* Ba3Al2In4 (space group C2/m): DFT (PBEsol) average distance from the Ba site to the atoms in its nearest-neighbour shell 3.676 Å
* Ba2NiI (space group P21/m, No. 11): DFT (PBEsol) average distance from the Ba site to the atoms in its nearest-neighbour shell 3.262 Å